| crystal | case | method | remark | activation energy of the reaction from the adsorbed state, from the local Arrhenius slope at 250 °C [eV] | log₁₀ of the Arrhenius prefactor for the surface reaction starting from the adsorbed state, in s⁻¹, at 250 °C | common logarithm of the forward reaction rate coefficient (per second, from the adsorbed state) at 250 °C | log10(k_rev/s⁻¹) at 250 °C | log10 of the reaction probability at 250 °C |
|---|---|---|---|---|---|---|---|---|
| α-cristobalite SiO2(101) with 4.9 NH2 per nm² | reaction Ru(tmm)(CO)3 → Ru(tmm)(CO)2* + CO (Ru(tmm)(CO)3 = tricarbonyl(trimethylenemethane)ruthenium), 1.63 nm² cell, gas at 10 Pa | transition-state theory on r2SCAN+rVV10 | this method missed its lab check on sticking probabilities; a lower path may exist; the slab has a lower form; the surface is metastable, as it has a lower form | 1.58 | 13.0 | -2.2 | 5.8 | -14.7 |